{"formula": "Be2GeSiP4", "sg": "I-4", "case": "at 300 K", "xc": "r²SCAN", "frequency at which the normalised accumulated lattice thermal conductivity reaches 50% [cm^-1]": 70, "frequency at which the normalised accumulated lattice thermal conductivity reaches 90% [cm^-1]": 174}
{"formula": "Gd4O12Zr3", "sg": "P-1", "case": "at T = 600 K", "xc": "r²SCAN", "phononic part of the thermal conductivity [W/m-K]": 3.2, "isotopically pure lattice thermal conductivity [W/m-K]": 3.2, "κL at 100 nm grain size [W/m-K]": 2.5, "lattice thermal diffusivity αL [mm²/s]": 1.1, "constant-volume heat capacity [MJ/(m³ K)]": 2.84, "heat-capacity-weighted anharmonic phonon linewidth as a percentage of frequency": 4.7}
{"formula": "Cu2O4W", "sg": "P-1", "xc": "r²SCAN", "mass-specific isochoric heat capacity at 298 K [kJ/(kg K)]": 0.361}
{"formula": "AgI4LiMn", "sg": "I-4", "xc": "r2SCAN+U+rVV10", "Li RMS displacement per axis at 0 K [Å]": 0.101, "Ag RMS displacement per axis at 0 K [Å]": 0.060, "Mn RMS displacement per axis at 0 K [Å]": 0.058, "I RMS displacement per axis at 0 K [Å]": 0.052}
{"formula": "KBaPO4", "sg": "Pnma", "case": "at 300 K", "xc": "r²SCAN", "single-grain lattice thermal conductivity κl (a axis, 100 nm grain) [W/m-K]": 1.1, "single-grain lattice thermal conductivity κl (b axis, 100 nm grain) [W/m-K]": 1.1, "intragranular κ_lat along the c axis (grain size 100 nm) [W/m-K]": 0.93}
{"formula": "BaCr2O8Zn", "sg": "R-3", "case": "hole carriers", "xc": "HSE06+SOC", "thermopower S with 1e+18 carriers/cm³ at 600 K [μV/K]": 828, "thermopower S with 1e+19 carriers/cm³ at 600 K [μV/K]": 629, "thermopower S with 1e+20 carriers/cm³ at 600 K [μV/K]": 431, "thermopower S with 1e+21 carriers/cm³ at 600 K [μV/K]": 231}
{"formula": "Cs2Gd6N2Te7", "sg": "C2/m", "xc": "r2SCAN+rVV10 and PBEsol", "wavenumber ν̃ of the most intense IR line [cm^-1]": 528, "absolute infrared intensity of the most intense band [km/mol]": 2444, "ΣI_IR [km/mol]": 9022, "ωLO,max [cm^-1]": 556}
{"formula": "GeIrSe", "sg": "P2_1", "xc": "r²SCAN", "Ge-projected ⟨ωph⟩ [cm^-1]": 202, "Ir-projected ⟨ωph⟩ [cm^-1]": 152, "Se-projected ⟨ωph⟩ [cm^-1]": 205}
{"formula": "KS4SiY", "sg": "P2_1", "xc": "r²SCAN", "refractive index n for polarisation along θ = 2° from z, φ = 0° from x": 1.897, "refractive index for polarisation parallel to the b-axis": 2.108, "refractive index n for polarisation along θ = 88° from z, φ = 180° from x": 2.161}
{"formula": "Au2Ba4O8Sr", "sg": "I4/mmm", "xc": "r²SCAN", "E_form [eV per atom]": -2.10}
{"formula": "strontium metatantalate (SrTa2O6)", "sg": "Pnma", "xc": "r²SCAN", "dNN(Ta–O) [Å]": 1.91, "dNN(Sr–O) [Å]": 2.54}
{"formula": "scandium oxysulfide (Sc2O2S)", "sg": "P-3m1", "case": "at T = 600 K", "xc": "r²SCAN", "median mean free path of heat carriers [nm]": 9.7, "median group velocity of heat-carrying phonons [km s⁻¹]": 3.9, "median lifetime of heat-carrying phonons [ps]": 2.4}
{"formula": "Ba2SiN2", "sg": "Cmce", "case": "at 300 K", "xc": "r²SCAN", "remark": "metallic, and in good metals electrons carry most of the heat; the lattice part leaves out scattering by electrons, so may be too high", "phononic part of the thermal conductivity [W/m-K]": 1.8, "isotopically pure lattice thermal conductivity [W/m-K]": 1.8, "κL at 100 nm grain size [W/m-K]": 1.5, "lattice thermal diffusivity αL [mm²/s]": 1.1, "constant-volume heat capacity [MJ/(m³ K)]": 1.62, "heat-capacity-weighted anharmonic phonon linewidth as a percentage of frequency": 3.9}
{"formula": "As2GeSe4", "sg": "R-3m", "case": "hole carriers", "xc": "r2SCAN+SOC", "remark": "The undoped crystal's own electrons and holes change the coefficient by 10 μV/K or more up to 10¹⁸ per cm³ at 600 K and up to 10¹⁹ at 900 K, and the second set's often at heavier doping and lower temperature too. Those values hang on the gap, and on giving electrons and holes the same relaxation time. r2SCAN usually makes a gap too narrow. HSE06 gives these bands a gap of 0.75 eV", "thermopower S with 1e+18 carriers/cm³ at 600 K [μV/K]": 499, "thermopower S with 1e+19 carriers/cm³ at 600 K [μV/K]": 474, "thermopower S with 1e+20 carriers/cm³ at 600 K [μV/K]": 283, "thermopower S with 1e+21 carriers/cm³ at 600 K [μV/K]": 114}
{"formula": "AlMoO3", "sg": "P2_1/m", "case": "at T = 300 K", "xc": "r2SCAN+U", "third- to second-order force ratio F3/F2 in percent at classical thermal displacements": 14, "% of heat-carrying phonon scattering from 4ph processes": 4, "wave-like tunneling share of κL in percent": 1}
{"formula": "PdN2F2", "sg": "C2/m", "xc": "r2SCAN and r2SCAN+rVV10", "high-frequency dielectric constant": 2.66, "ionic dielectric constant": 0.65, "refractive index n": 1.63, "birefringence": 0.251, "sub-bandgap reflectance": 0.057, "electronic polarizability αe [Å³ per formula unit]": 6.72}